Simulation summary

crystal  symmetry  system  method  remark  result
monoclinic C6H4S4  #14  at 1.5 GPa  PBEsol+D3(BJ)  -  hole mass (harmonic mean over directions) 1.752 m_e
orthorhombic BO2SeY  #36  -  HSE06  doubtful  hole mass (harmonic mean over directions) 0.698 m_e
rhombohedral AlInTe6Zn3  #146  -  r²SCAN  -  hole mass (harmonic mean over directions) 0.392 m_e
trigonal Cl6Fr2Hf  #164  -  r²SCAN  doubtful  hole mass (harmonic mean over directions) 3.266 m_e
monoclinic C7H4Cl2Se  #11  -  HSE06+D3(BJ)  doubtful  hole mass (harmonic mean over directions) 5.764 m_e
monoclinic Br4HgPbTl2  #12  -  r²SCAN  -  hole mass (harmonic mean over directions) 0.545 m_e
cubic CdO6SrTaY  #216  -  r²SCAN  doubtful  hole mass (harmonic mean over directions) 0.619 m_e
triclinic CF5NS2  #2  +2% biaxial strain in the (100) plane, other dimensions held  r2SCAN+D3(BJ)  doubtful  hole mass (harmonic mean over directions) 5.810 m_e
cubic monocalcium silicate perovskite  #221  at 6 GPa  LDA  -  hole mass (harmonic mean over directions) 0.847 m_e
tetragonal Ag2LiSe4Ta  #82  -4.5% uniaxial strain along [100], other dimensions held  r²SCAN  doubtful  hole mass (harmonic mean over directions) 0.876 m_e
Sc2GaF9  P-3m1  -3.6% uniaxial strain along [0001], other dimensions held  r²SCAN  doubtful  hole mass (harmonic mean over directions) 3.071 m_e
tetragonal Ca3HfO7Ti  #107  at 4 GPa  GGA-PBEsol  -  hole mass (harmonic mean over directions) 1.302 m_e
monoclinic O8P2RbTa  #12  +1% uniaxial strain along [001]  GGA-PBEsol  doubtful  hole mass (harmonic mean over directions) 3.300 m_e
demicheleite-(Br) (bismuth sulfide bromide)  #62  +1.2% biaxial strain in the (010) plane  r2SCAN+D3(BJ)  doubtful  hole mass (harmonic mean over directions) 1.023 m_e
K2BaMnV2O8  P-3m1  +2% biaxial strain in the (11-20) plane, other dimensions held  EV93  doubtful  hole mass (harmonic mean over directions) 8.609 m_e
AgYF4  P4/mmm  on the lattice of AgSbF4  r²SCAN  doubtful  hole mass (harmonic mean over directions) 7.998 m_e
Li2HgSnS2Te2  Fmm2  -  GGA-PBEsol  doubtful: it relaxed to a cell whose proportions differ from the given one's by over 8%  hole mass (harmonic mean over directions) 0.661 m_e; median energy of the optical transitions 3.679 eV
orthorhombic BaCaCdP2  #36  -  SG4  -  hole mass (harmonic mean over directions) 0.295 m_e
monoclinic C3HgN6Sn2  #12  -  r²SCAN  -  hole mass (harmonic mean over directions) 0.901 m_e
orthorhombic MgO4Sc2  #64  on the lattice of MgLu2O4  AM05  doubtful  hole mass (harmonic mean over directions) 1.152 m_e
Ti3Si4C7  R3m  +2.4% biaxial strain in the (0001) plane, other dimensions held  HLE16  -  hole mass (harmonic mean over directions) 2.912 m_e
rhombohedral Hf2PtS6  #148  -  LDA  -  hole mass (harmonic mean over directions) 0.537 m_e
triclinic C4H12Br6O4Ta2  #2  at 0.5 GPa  r2SCAN+D3(BJ)-ATM+SOC  doubtful  hole mass (harmonic mean over directions) 5.286 m_e
rhombohedral BiCs6SbSe6  #160  -  TASK  doubtful  hole mass (harmonic mean over directions) 3.350 m_e
rhombohedral In2O6PbSn  #148  at 1.5 GPa  r²SCAN  doubtful  hole mass (harmonic mean over directions) 1.367 m_e
monoclinic C7H8S  #4  at 4 GPa  LDA  -  hole mass (harmonic mean over directions) 9.165 m_e
orthorhombic CH3Cl3Sn  #62  +2.4% shear strain between [001] and [010]  GLLB-SC  -  hole mass (harmonic mean over directions) 1.555 m_e
triclinic AuClI2Na4  #2  -  GGA-PBEsol  -  hole mass (harmonic mean over directions) 0.929 m_e
monoclinic AlN4Sc2Y  #12  +2% biaxial strain in the (010) plane, other dimensions held  SCAN  -  hole mass (harmonic mean over directions) 0.419 m_e
rhombohedral AgCa2Cl6Li  #146  +1% biaxial strain in the (0001) plane  GGA-PBEsol  doubtful  hole mass (harmonic mean over directions) 3.382 m_e
hexagonal BeLiP  #194  -  LDA  -  hole mass (harmonic mean over directions) 0.471 m_e
C2N2O  Cmce  -  mTASK  doubtful  hole mass (harmonic mean over directions) 2.450 m_e